C15 PuAl₂ / r2SCAN / largest spin moment on one atom 5.188 μB
SnPt₃S₂Se₆ (space group #6), two-dimensional crystal, thickness of 2 layers / LDA (remark: doubtful) / electron affinity 5.13 eV
Hf₅Te₄ (space group #87) / HSE06 / density of states within about 0.2 eV of the Fermi level 0.492 states/eV per atom
La₂Pd₂Au₃ (space group #12), (001) facet, t_film = 20.1 Å / HSEsol / density of states within about 0.2 eV of the Fermi level 0.345 states/eV per atom
Pt₂Ag (space group #164), (10-10) facet, t_film = 11.9 Å / HSE06 / calculated band gap 0.00 eV
CoAl₁₂ (space group #204), (001) facet, t_film = 7.4 Å / HSE06 / work function 4.03 eV
Zr6Al2P (space group P-62m) / HISS / density of states within about 0.4 eV of the Fermi level 0.472 states/eV per atom
Hf₂ZrIrAu₂Al₃ (space group #38), Na incorporated on the Zr sublattice, site fraction 1/4 / optB86b-vdW (remark: doubtful: it includes the strain energy of another functional's geometry) / substitution energy 2.09 eV